DFT-HSE06 run on 3C-silicon carbide (F-43m, No. 216), v_Si–O_C center, 3C polytype, charge 0, spin 1, about C3v symmetry, nucleus: Si with 4 C at 1.88 to 1.89 Å, 4.65 Å from the atom with the most spin, mean of 3 alike finished: local spin population from Voronoi analysis = 0.003 electrons, p-orbital spin population in the atom's PAW sphere = 0.002 electrons, Nd↑ − Nd↓ in the atom's PAW sphere = 0.001 electrons
LAK + Boltzmann transport with a constant relaxation time run on Ga7Pt3 (Im-3m, No. 229), after r2SCAN structural relaxation (remark: the same calculation in r2SCAN missed its lab check on Hall coefficients for a constant mean free path; the mean Hall coefficient's sign depends on the scattering that is assumed) finished: low-field ordinary Hall constant at 295 K (positive if hole-like) = 0.286 ×10⁻¹⁰ m³/C
RPBE on rescaled r2SCAN geometries run on iridium (Fm-3m, No. 225), freestanding [100]-oriented nanowire, 1.68 nm in diameter,, 60 atoms per period (remark: this method missed its lab check on elements' work functions) finished: workfunction ϕ = 5.06 eV
rev-vdW-DF2 with spin-orbit coupling run on a 3-layer stack of MoSe2 in AbA BcB CaC stacking, sites lettered from the bottom, anions in capitals (remark: not checked against measurements) finished: fraction of the CBM state localized on layer 2 from the bottom = 46 %, fraction of the CBM state localized on layer 3 from the bottom = 16 %
HSE06 on r2SCAN geometries run on amorphous In-Ga-Zn oxide (In:Ga:Zn = 1:1:4), Zn atom (bonded to 3 O and 1 H; to 4 O without the defect; 2.02 Å from the defect) at an O vacancy holding one H (charge +1; as H on metal; the missing O was bonded to 4 Zn; nearest metals Zn at 2.0 Å, Zn at 2.0 Å, Zn at 2.0 Å, Zn at 3.0 Å and Zn at 3.4 Å) (remark: such values missed their lab check; a learned potential made the glass) finished: ⁶⁷Zn NMR quadrupolar coupling parameter C_Q = 38.3 MHz
r2SCAN+rVV10 run on clean (001) surface of silicon with 2×1 periodicity, reaction BH3(g) → BH2* + H* (dissociative adsorption; BH2 goes to the Ge atom and H to the Si atom) at the two atoms of one dimer (bare Si and bare Ge), 2.36 nm² supercell (remark: this method missed its lab check on barriers) finished: activation barrier from the adsorbed state = 0.11 eV, ETS relative to separated reactants = -1.74 eV
CCSD(T)//ωB97X-D3(BJ) run on appearance of Br⁺ from gaseous WClBr3 under electron impact (co-products: WClBr2 + 2 e⁻) (remark: not checked against measurements) finished: thermochemical threshold Eth(0 K) = 14.85 eV
DD-PBE0 on r2SCAN+rVV10 geometries run on perovskite modification of BaTiO3, (001)-oriented film under -2% biaxial strain, space group P4mm (remark: not checked against measurements) finished: calculated energy band gap = 3.35 eV
rev-vdW-DF2 run on surface reaction CH3CHCH2* → CH3CHCH* + H* on the Si-terminated PtSi(011) surface (axes b < a < c) (remark: this method missed its lab check) finished: transition-state energy relative to the adsorbed reactant = 1.60 eV, ETS relative to the gas-phase reactant = -0.12 eV
ωB97M-V//ωB97X-D3(BJ) run on the gas-phase dissociation Ru(allyl)Cl(CO)3 → Ru(allyl)(CO)3 + Cl (remark: not checked against measurements) finished: bond cleavage energy at 0 K = 3.53 eV
r2SCAN+rVV10 run on a free-standing (011) film of 2 cation layers cut from polar orthorhombic (Pmn21) HfO2, indexed on a 3.4 × 5.1 × 3.8 Å cell, bare, faces named by its polarization as cut (remark: not checked against measurements; the film left that phase as it relaxed, and what it became depends on the search) finished: average cation Bader charge in cation layer 1 (counted from the positive polar surface) = 2.63 e, average cation Bader charge in cation layer 2 (counted from the positive polar surface) = 2.63 e
RPBE//r2SCAN+rVV10 run on Cl-adsorbed Cu(110) (θ = 8.4 Cl/nm², initially adsorbate-free surface), reaction HCl(g) → Cl(surface) + 1/2 H2(g), 0.72 nm² supercell (remark: r2SCAN+rVV10 missed its lab check) finished: mean energy of reaction for building up this coverage from zero = -0.57 eV
HSE06 (partly with r2SCAN force constants) + T-matrix and Boltzmann transport run on beta-Si3N4 (P63/m), Se on N's site, 2c (on the threefold axis) N site, charge +1, no free-carrier scattering, 1e20 defects/cm³, averaged over directions (remark: the same calculation in r2SCAN missed its lab check on dopants that give free carriers; this method makes the pure crystal's conductivity far too high) finished: lattice thermal conductivity κL at room temperature in the mass-only approximation for defect scattering = 110 W m⁻¹ K⁻¹
r2SCAN-D4//ωB97X-D3(BJ) run on gas-phase ion-pair formation e⁻ + GaMe3(OH2) → GaMe2(OH2)⁺ + CH3⁻ + e⁻ (remark: not checked against measurements) finished: thermochemical threshold Eth(0 K) = 8.33 eV
harmonic transition-state theory on rev-vdW-DF2 run on the reaction Cu(Cp)* → Cu* + (Cp)* on Al-terminated θ-CuAl2(001) (remark: this method missed its lab check on barriers; the saddle has no imaginary mode on a rigid slab; the surface itself rearranges) finished: lg(k_fwd/s⁻¹) at 200 °C = 8.2, lg(k_fwd/s⁻¹) at 300 °C = 8.9, lg(k_fwd/s⁻¹) at 400 °C = 9.4
r2SCAN+rVV10 run on a 4-atom Au cluster on Co(0001), unreacted with the surface (remark: this method missed its lab check; a larger cell may hold a lower, longer shape) finished: energy of the heaped or upright form less the flat-lying form = 0.68 eV
LAK on r2SCAN geometries run on In-Ga-Zn oxide (amorphous, 2:1:3 metal atomic ratio), In atom (bonded to 5 O; to 6 O without the defect; 3.76 Å from the defect) at an O vacancy (charge 0; the missing O was bonded to 1 In, 1 Ga and 2 Zn; nearest metals Zn at 1.7 Å, In at 1.7 Å, Ga at 2.0 Å, Zn at 2.4 Å and Zn at 3.5 Å) (remark: such values missed their lab check, which had only other elements; a learned potential made the glass; it may ionize in a larger cell; includes a lasting rearrangement of the glass) finished: ¹¹⁵In nuclear quadrupole coupling constant (C_Q) = 143 MHz
PBEsol ΔSCF on r2SCAN+rVV10 geometries run on OH-terminated α-cristobalite SiO2(101) bearing 4.9 single Si–OH groups per square nanometer, Cl atom (in Cl2HHfO2; bonded to Hf; one of 2 alike) of the adsorbed product of the step O-HfCl3* + H2O2 → O-HfCl2(OOH)* + HCl (earlier: HfCl4 binds at O-H and loses Cl as HCl), surface coverage 0.61 nm⁻² (remark: its lab check passed, but had no case like this; the product may have lower forms) finished: Cl 2p3/2 XPS peak position on a binding-energy scale zeroed at the adsorbate-free surface's vacuum level and calibrated with one measured line = 204.83 eV
DFT-r2SCAN run on V_O near the orthorhombic Hf0.5Zr0.5O2(100)/amorphous SiO2 interface, distance to interface 2 = 5.8 Å, in a-SiO2, Si coordination number 2 (remark: one site in one model; shallow levels aren't counted) finished: stable charge state with the Fermi level at the VBM of orthorhombic Hf0.5Zr0.5O2 = 2 e, most stable charge state for EF at the conduction band minimum of orthorhombic Hf0.5Zr0.5O2 = 0.00 e
DFT-r2SCAN run on twin boundary on (323) in C11b WSi2 (remark: not checked against measurements) finished: γGB = 1.658 J/m², ΔV/A = 0.19 Å
r2SCAN on r2SCAN+rVV10 geometries run on bare Pt(111), Cl atom (bonded to 3 Pt of the surface) of the adsorbed product of the step HfCl4 → HfCl3* + Cl*, coverage 0.94 per nm² (remark: the program warned about the relaxation's electronic state; the product may have lower forms) finished: ground-state partial charge on Cl from Bader analysis = -0.29 e, Cl Bader charge (core-hole state, incl. hole charge) = 0.04 e, ΔN_Bader of the adsorbate (core-hole state minus ground state, overestimates charge transfer) = 0.70
r2SCAN with semicore states run on In-Zn-O in the amorphous phase (In:Zn at. ratio 1:3), In atom (bonded to 6 O at 2.16 to 2.34 Å), quenched structure 4, no defects (remark: such values missed their lab check, which had only other elements; a learned potential made the glass) finished: ¹¹⁵In nuclear quadrupole coupling constant (C_Q) = 131 MHz
RPBE-D3//r2SCAN+rVV10 run on N2(ads) on bare α-phase Al2O3(0001), associative (non-dissociative) adsorption at 0.73 nm⁻² finished: E_slab+ads − E_slab − E_ads,free = -0.36 eV
PBEsol ΔSCF on r2SCAN+rVV10 geometries run on (-111)-oriented monoclinic ZrO2 after surface hydroxylation (4.5 × 10¹⁴ OH/cm² in bridging sites), surface Zr atom (bonded to 6 O, and to O of the adsorbate; 1.5 Å below the adsorbate-free surface's top heavy atom) beside the adsorbed product of the step O-Zr(NEtMe)3* + H2O → O-Zr(NEtMe)2(OH)* + HNEtMe (earlier: Zr(NEtMe)4 binds at O-H and loses NEtMe as HNEtMe), surface coverage 0.75 nm⁻² (remark: its lab check passed, but had no case like this; the product may have lower forms; less sure for a transition metal in a compound) finished: binding energy offset of the zirconium 3d5/2 photoemission peak from the substrate's own peak = 0.00 eV
PBEsol on HSE06 geometries run on Si3N4 on polar GaN surfaces, N vacancy (charge +1; 3.7 Å into the amorphous Si3N4 from the interface at the Ga face (0001) of GaN; nearest its centre are Si at 1.5 Å, Si at 2.1 Å and N at 2.1 Å) in a stack (remark: atoms' shifts narrowly missed their lab check; one small model of the interface; includes a wider rearrangement of the stack) finished: defect-induced initial-state Si 2p CLS of a single atom at 2.7 Å from the centre of the defect = -0.20 eV, defect-induced N 1s BE shift without final-state effects (mean of 2 atoms 2.8 Å from the defect center) = 0.21 eV, defect-induced initial-state N 1s CLS of a single atom at 2.9 Å from the centre of the defect = 0.30 eV, defect-induced initial-state N 1s CLS of a single atom at 3.2 Å from the centre of the defect = 0.13 eV, defect-induced initial-state Si 2p CLS of a single atom at 3.4 Å from the centre of the defect = 0.12 eV, defect-induced initial-state N 1s binding-energy shift for one atom 3.5 Å from the defect center (lower-valued of 2 site types at that distance) = -0.08 eV
r2SCAN+rVV10 run on scandium-doped wurtzite AlN (25% of cation sites), (0001) film, equibiaxial strain +3%, one SQS realization (Al36Sc12N48), single polarization domain finished: frozen-ion piezoelectric stress coefficient e33 = -0.28 C/m², e33, ionic part = 3.49 C/m², clamped-ion component C33 of the elastic tensor = 346 GPa
harmonic transition-state theory on RPBE//rev-vdW-DF2 run on bond scission of adsorbed Al(CH3O)I2 that gives AlI2* and CH3O* on the Al-terminated (110) surface of Al3Ta (remark: a stray imaginary mode, so a lower structure may lie near) finished: lg(k_fwd/s⁻¹) at 200 °C = 3.8, lg(k_fwd/s⁻¹) at 300 °C = 5.5, lg(k_fwd/s⁻¹) at 400 °C = 6.6, 300 °C reverse rate constant per site at unit coverages, log10(k/s⁻¹) = 10.5, common logarithm of the reaction probability per molecule striking the surface from the gas at 300 °C = 0.0
rev-vdW-DF2 run on a single Ru adatom on monolayer h-BN (remark: the same calculation in r2SCAN+rVV10 missed its lab check on metal adatoms) finished: adsorption energy referenced to the isolated gas-phase atom (negative if bound) = -1.187 eV
LAK on r2SCAN geometries run on In-Ga-Zn oxide (amorphous, 1:2:1 metal atomic ratio), In atom (neighbours O at 2.14, 2.15, 2.22 and 2.30 Å; nearest metal Zn at 2.96 Å; 2.39 Å from the defect) with the most spin in its sphere at an O vacancy (charge +1; the missing O was bonded to 3 In and 1 Ga; nearest metals In at 2.4 Å, In at 2.4 Å, In at 2.6 Å, Ga at 2.9 Å and Zn at 3.1 Å) (remark: a learned potential made the glass; it may ionize in a larger cell; this form is never the stable one in HSE06) finished: atomic s spin population ρs in the PAW sphere = 0.173 electrons, p-orbital spin population in the atom's PAW sphere = 0.044 electrons, d component of the site-projected spin magnetisation (PAW sphere) = -0.003 electrons
r2SCAN-D4//ωB97X-D3(BJ) run on TiI4 → TiI3 + I (gas phase) (remark: not checked against measurements) finished: bond cleavage energy at 0 K = 2.69 eV
transition-state theory on r2SCAN+rVV10 run on AlN(0001), with NH2 on three in four of the top Al atoms and NH3 on the rest, carrying the product of N-H* + RuO4 → N-RuO3(OH)*, reaction RuO3(OH)* + H2 → RuHO2(OH)2*, cell footprint 1.00 nm², gas pressure set to 10 Pa (remark: not checked against measurements; other bonds change too; the polar slab has an unscreened field; the product can fall back, so it assumes a further step that takes 1 s; the reference surface relaxed to a lower form; the surface rearranged as it relaxed; with estimated vibrations) finished: log10 of the net turnover frequency in s⁻¹ at 150 °C, neglecting competing reactions = -20.7, log10 of the net turnover frequency in s⁻¹ at 250 °C, neglecting competing reactions = -17.1, log10 of the net turnover frequency in s⁻¹ at 350 °C, neglecting competing reactions = -15.9, log10 of the net turnover frequency in s⁻¹ at 450 °C, neglecting competing reactions = -15.2
r2SCAN + Kubo-Greenwood on PBEsol geometries run on NiSi2 (Fm-3m), randomly placed Ni atoms on Si sites, 2.9 per 100 lattice sites, or 4% of the Si sites, atoms at rest, averaged over directions (remark: not checked against measurements) finished: residual resistivity ρ0 = 31.8 uOhm cm, ratio of residual resistivity ρ0 to defect content = 11 μΩ cm per % of sites